According to AM05, HfW$_{2}$RuO$_{8}$ [Cmm2] has a near-Fermi-level density of states (DOS, window half-width ≈ 0.4 eV) of 0.334 states/eV per atom.